Computed values

Q: What does transition-state theory on HSE06-D3(BJ)//r2SCAN+rVV10 with a ωB97M-V cluster correction give for the reaction SiCl4(g) → SiCl3* + Cl* (dissociative adsorption) at the two atoms of one dimer (bare Si and bare Si) on otherwise H-saturated Si(001)(2×1) (2.36 nm² cell) (remark: r2SCAN+rVV10 missed its lab check on barriers)?
A: The log10 of the rate coefficient in s⁻¹ for crossing the barrier out of the adsorbed state at 800 °C is 10.3 and the log10 of the rate coefficient in s⁻¹ for crossing the barrier out of the adsorbed state at 1000 °C is 10.6.

Task: estimate the transition-state theory on r2SCAN+rVV10 result for the reaction O-H* + O-GaEt2* → (O)2GaEt* + C2H6 (later ligand exchange; following O-H* + GaEt3 → O-GaEt2* + C2H6; the grafted Ga is bonded to one O and one OH of the surface) on a-SiO₂ surface, OH coverage 4.1 nm⁻² (1.45 nm² cell) (remark: this method missed its lab check on barriers; one patch of a glass that a learned potential made).
Answer: log10(k/s⁻¹) at 100 °C -0.1, log10(k/s⁻¹) at 200 °C 2.6, log10(k/s⁻¹) at 300 °C 4.3 and log10(k/s⁻¹) at 400 °C 5.5

Task: estimate the transition-state theory on HSE06-D3(BJ)//r2SCAN+rVV10 result for the reaction SiHCl3(g) → SiHCl2* + Cl* (dissociative adsorption) at the two atoms of one dimer (bare Ge and bare Ge) on otherwise H-covered Si(001)-2×1 (2.36 nm² cell) (remark: r2SCAN+rVV10 missed its lab check on barriers).
Answer: log10 of the rate coefficient in s⁻¹ for crossing the barrier out of the adsorbed state at 800 °C 10.0 and log10 of the rate coefficient in s⁻¹ for crossing the barrier out of the adsorbed state at 1000 °C 10.3